First-principles data

P substituting for N in ThCdNAs (R-3m) (1 in 8) was studied in r2SCAN+D4, where its substitution energy equals 2.23 eV.

Within SG4, a Ti-for-Zr substitution in tetragonal Ni₂ZrSi₂ (I4/mmm) (1 in every 5 substituted) is found to have a substitution energy of 1.09 eV.

V substituting for Ti in TiRh4Zn2Al (P4/mmm) (1 in 4) was studied in PET-OMat-S (machine-learned potential), where its substitution energy equals 1.28 eV.

Zn substituting for Fe (site 1 of 2) in FeCl3 (P1) (1 in 8) was studied in r2SCAN+D3(BJ) (remark: doubtful: it includes the strain energy of another functional's geometry), where its substitution energy equals 1.16 eV.

Within DFT-HSE06, a Pb-for-Mn substitution in monoclinic Mn₂Na₃SbO₆ (C2/m) (1 in every 6 substituted) is found to have a substitution energy of 3.50 eV.

Ge substituting for In (6-fold site) in MgCdIn4O8 (C2/m) (1 in 8) was studied in r2SCAN+SOC (remark: doubtful: it includes the strain energy of another functional's geometry), where its substitution energy equals 0.93 eV.

An Au-for-Ag substitution (11-fold site) in hexagonal Al₄Ag₆Y (P-6m2) (1 in every 18 substituted) was studied in AM05 (remark: doubtful: it includes the strain energy of another functional's geometry), where its substitution energy equals -0.67 eV.

Within PET-MAD-S 1.6 (machine-learned potential), a Ge-for-Sb substitution in monoclinic ordered GaAs₀.₆Sb₀.₄ (Cm) (1 in every 6 substituted) is found to have a substitution energy of 0.48 eV.